Computed values

[HSE] rutile GeO2 (P42/mnm), Cl migration by the vacancy mechanism, path: the lowest for long-range travel, on O's site, paired with a vacancy of O, charge +3 (remark: the pair may not be bound; a rival form or path lies close; not checked against measurements): lowest eigenvalue of the saddle-point elastic dipole tensor relative to the orientation-averaged ground state (positive for lattice expansion) = -7.2 eV, intermediate principal component of the activation elastic dipole, saddle point minus orientation-averaged ground state (positive if it expands the crystal) = 5.7 eV, largest eigenvalue of ΔPij = Pij(saddle) − ⟨Pij(ground state)⟩ averaged over orientations (positive for lattice expansion) = 11.8 eV
[r²SCAN] θ-Al2O3 (C2/m), Ga migration by the interstitial mechanism, path: the lowest for long-range travel along one line, charge +3 (remark: a rival form or path lies close; not checked against measurements): lowest eigenvalue of the saddle-point elastic dipole tensor relative to the orientation-averaged ground state (positive for lattice expansion) = -5.2 eV, intermediate principal component of the activation elastic dipole, saddle point minus orientation-averaged ground state (positive if it expands the crystal) = -2.3 eV, largest eigenvalue of ΔPij = Pij(saddle) − ⟨Pij(ground state)⟩ averaged over orientations (positive for lattice expansion) = 5.0 eV